A slab cut parallel to the (010) plane of Cd2SnO4 (about 10 Å thick, with Ge for the outermost Cd) was studied in HSE06, where its CBM depth below vacuum equals 4.22 eV.
Cadmium at the aluminum position (Cd_{Al}) (next to 3 As and 1 Sb) in Al2AsSb (space group #160) (1 in 14) was studied in AM05, where its computed largest E_g near the Fermi energy equals 0.899 eV and its computed E_gap (HOMO-LUMO) equals 0.000 eV.
Within r²SCAN, Zn substituting for In in a sheet of InGaSe2 (1 in 8) is found to have a cell parameter a of 3.896 Å, a unit-cell parameter b of 10.39 Å, a thickness between the outermost atoms of 3.315 Å, a ⟨d_NN⟩ (dopant site, 4-fold coordination) of 2.494 Å and a per-atom area change ΔA/A_0 of -1.438 %.
The neutral tantalum self-interstitial (Ta_{i}) in Y2TaNbO8 (space group #3) (24-atom cell) was studied in r²SCAN, where its net spin magnetic moment per cell equals 1 μB and its largest single-site spin moment (m_max) equals 0.373 μB.
The (10-10) face of hexagonal InGaO3 (space group #194) (11.4 Å film) was studied in PBE, where its E_vac − E_VBM equals 5.89 eV.
The neutral selenium vacancy (V_{Se}) in SnWS2TeSe (space group #156) (24-atom cell) was studied in rev-vdW-DF2, where its average DOS within approximately ±0.4 eV of the Fermi level equals 0.286 states/eV per atom.
Within r2SCAN+rVV10, cadmium at the aluminum position (Cd_{Al}) in Sc2InAlO6 (space group #146) (1 in 4) (remark: doubtful: it includes the strain energy of another functional's geometry) is found to have a substitution energy E_sub of 7.19 eV.
BiSbN2F2 (space group #15) was studied in PET-MAD-S 1.6+D3(BJ) (machine-learned potential), where its bulk modulus B_0 equals 74 GPa.
Within LDA, bismuth at the vanadium position (Bi_{V}) in rutile VO2 (space group #136) (25% Bi) is found to have an average DOS within approximately ±0.4 eV of the Fermi level of 0.473 states/eV per atom, a spin polarization P close to the Fermi level of 65.82 %, a net spin magnetic moment per cell of 1.951 μB and a largest single-site spin moment (m_max) of 0.760 μB.
Carbon at the nitrogen position (C_{N}) (next to 3 Mg and 1 Sn) in MgSnN2 (space group #160) (1 in 14) was studied in mBJ, where its net spin magnetic moment per cell equals 1.074 μB and its largest single-site spin moment (m_max) equals 0.514 μB.
Cd2SeTe (space group #156) was studied in r²SCAN, where its atomic volume equals 32.0 Å³ per atom.
The (11-20) face of HfNbCN (space group #160) (4.8 Å film) was studied in r²SCAN, where its average DOS within approximately ±0.2 eV of the Fermi level equals 0.403 states/eV per atom.
A neutral silicon antisite on the platinum site (Si_{Pt}) in PtNi3Si4 (space group #146) (32-atom cell) was studied in r²SCAN, where its average DOS within approximately ±0.4 eV of the Fermi level equals 0.326 states/eV per atom.
Within PBEsol, Ga3AsP2 (space group P4mm) is found to have a computed bandgap energy of 0.00 eV.
Within SevenNet-0 (machine-learned potential), the (100) face of HfWTe8 (space group #89) (6.6 Å film) is found to have a surface formation energy of -0.02 J m⁻².
Within PBEsol, an atomically thin sheet of MoSTe is found to have a computed bandgap energy of 1.16 eV.
Within HSEsol, an atomically thin sheet of BiSbTe3 (space group #160) (2 layers) is found to have a computed minimum direct band gap of 0.809 eV.
Within MACE-MPA-0 (machine-learned potential), Pd substituting for Ni in NiFe (space group R-3m) (1 in 16) is found to have a substitution energy E_sub of 0.11 eV.
Within PET-OMAD-S (machine-learned potential), the (11-20) face of SrCaSTe (space group #160) (6.6 Å film) is found to have a surface formation energy of 0.72 J m⁻².
The (11-20) face of CoAg (space group #166) (8.0 Å film) was studied in PBEsol, where its surface formation energy equals 1.37 J m⁻².
The (001) face of ZrOSe (space group #198) (8.7 Å film) was studied in PBE (remark: doubtful: it includes the strain energy of another functional's geometry), where its surface formation energy equals 1.14 J m⁻².
Within vdW-DF-cx, TiSi (space group #65) (remark: doubtful: it includes the strain energy of another functional's geometry) is found to have an E_form of -0.60 eV per atom. When TiSi (Pnma) is measured, the formation enthalpy is -39.2 kcal/mol (298 K).
An atomically thin sheet of Zr2V2S3Se5 was studied in r²SCAN, where its electron work function equals 5.65 eV.
Within r²SCAN, iron at the silicon position (Fe_{Si}) (site 1 of 2) in ScSi2NbO8 (space group #119) (1 in 6) is found to have a net spin magnetic moment per cell of 4 μB and a largest single-site spin moment (m_max) of 3.198 μB.